Eu$_3$Ba$_3$NaSi$_6$O$_{20}$ (space group #40) by r2SCAN meta-GGA -> field gradient Vzz (Na) -0.73 ×10²¹ V/m², field gradient's asymmetry (Na) 0.49, quadrupole coupling size (Na) 1.83 MHz, highest NQR line (Na) 0.950 MHz
C10H8N6O4Tl2 (space group P21/c) by r2SCAN+rVV10 -> field gradient Vzz (Tl) -12.4 ×10²¹ V/m², field gradient's asymmetry (Tl) 0.78
CuYOSe (space group #129) by r2SCAN meta-GGA -> field gradient Vzz (Y) 7.48 ×10²¹ V/m², field gradient's asymmetry (Y) 0.00, field gradient Vzz (Cu) -0.59 ×10²¹ V/m², field gradient's asymmetry (Cu) 0.00, quadrupole coupling size (Cu) 3.12 MHz, highest NQR line (Cu) 1.56 MHz
Pr$_3$WO$_9$B (space group #173) by r2SCAN meta-GGA -> field gradient Vzz (W) -26.8 ×10²¹ V/m², field gradient's asymmetry (W) 0.00, field gradient Vzz (B) 2.71 ×10²¹ V/m², field gradient's asymmetry (B) 0.00, quadrupole coupling size (B) 2.66 MHz, highest NQR line (B) 1.33 MHz
Ba$_2$Sr$_3$Ag$_4$ intermetallic (space group #14) by r2SCAN meta-GGA -> field gradient Vzz (Ba) 3.41 ×10²¹ V/m², field gradient's asymmetry (Ba) 0.83, quadrupole coupling size (Ba) 19.5 MHz, highest NQR line (Ba) 10.8 MHz
NiNb$_2$O$_6$ (nickel niobium oxide) (space group #12) by r2SCAN+U -> field gradient Vzz (Ni) 1.58 ×10²¹ V/m², field gradient's asymmetry (Ni) 0.20, quadrupole coupling size (Ni) 6.20 MHz, highest NQR line (Ni) 3.12 MHz
HoCrO$_3$ (holmium chromium oxide) (space group #62) by r2SCAN+U -> field gradient Vzz (Cr) 0.91 ×10²¹ V/m², field gradient's asymmetry (Cr) 0.58, quadrupole coupling size (Cr) 3.29 MHz, highest NQR line (Cr) 1.73 MHz
Sr2Ni4GeAs3 (space group P-4m2) by r2SCAN meta-GGA -> field gradient Vzz (Sr) -1.48 ×10²¹ V/m², field gradient's asymmetry (Sr) 0.73, quadrupole coupling size (Sr) 10.9 MHz, highest NQR line (Sr) 1.74 MHz, field gradient Vzz (Ge) -13.2 ×10²¹ V/m², field gradient's asymmetry (Ge) 0.00
WCoTeO$_6$ (space group #18) by r2SCAN+U+rVV10 -> field gradient Vzz (Te) -50.1 ×10²¹ V/m², field gradient's asymmetry (Te) 0.64
La$_2$CuGa$_3$ intermetallic (space group #25) by r2SCAN meta-GGA -> field gradient Vzz (Cu) 6.30 ×10²¹ V/m², field gradient's asymmetry (Cu) 0.37, quadrupole coupling size (Cu) 33.5 MHz, highest NQR line (Cu) 17.1 MHz
Ba3Ga2Si3 (space group Cmcm) by r2SCAN meta-GGA -> field gradient Vzz (Ga) 2.19 ×10²¹ V/m², field gradient's asymmetry (Ga) 0.93, quadrupole coupling size (Ga) 9.07 MHz, highest NQR line (Ga) 5.14 MHz
C$_8$H$_4$ClNO$_2$Te (space group #14) by r2SCAN+rVV10 -> field gradient Vzz (Cl) 16.1 ×10²¹ V/m², field gradient's asymmetry (Cl) 0.06, quadrupole coupling size (Cl) 31.9 MHz, highest NQR line (Cl) 15.9 MHz
BaWO$_6$Se (space group #14) by r2SCAN meta-GGA -> field gradient Vzz (Se) -35.5 ×10²¹ V/m², field gradient's asymmetry (Se) 0.03
Ba5Bi2 (space group C2/c) by r2SCAN+rVV10 -> field gradient Vzz (Bi) 15.8 ×10²¹ V/m², field gradient's asymmetry (Bi) 0.85, quadrupole coupling size (Bi) 161 MHz, highest NQR line (Bi) 25.2 MHz
Mn$_2$ScYGe$_2$C (space group #8) by r2SCAN meta-GGA -> field gradient Vzz (Y) 2.78 ×10²¹ V/m², field gradient's asymmetry (Y) 0.82, field gradient Vzz (Sc) -1.68 ×10²¹ V/m², field gradient's asymmetry (Sc) 0.98, quadrupole coupling size (Sc) 8.92 MHz, highest NQR line (Sc) 1.71 MHz
MnFePt$_6$ intermetallic (space group #123) by r2SCAN meta-GGA -> field gradient Vzz (Mn) 0.02 ×10²¹ V/m², field gradient Vzz (Fe) 0.96 ×10²¹ V/m², field gradient's asymmetry (Fe) 0.00